Calculated properties

Crystal, Symmetry, Case, Method, Result
"cubic GaN, doped with 10^16 cm⁻³ Mg, grown at 750 °C with anion share 0.7", -, -, r2SCAN, Fermi level at 300 K 0.239 eV; acceptor level 0.127 eV
SnPd2Ba2, C2/c, compare: structure, PBEsol, volume in PBEsol 26.71 Å³ per atom; formation energy in PBEsol -0.679 eV per atom
Os3LuB2, P6/mmm, (10-10) slab, PET-MAD, "transition-state energy for splitting N2 by a learned potential, which relaxed the structures -0.75 eV; adsorption energy of whole N2 by a learned potential, which relaxed the structures -1.63 eV; energy of N2's fragments side by side by a learned potential, which relaxed the structures -2.28 eV"
AcGdLa2O6, P2_1, -, r2SCAN, volume 16.9 Å³ per atom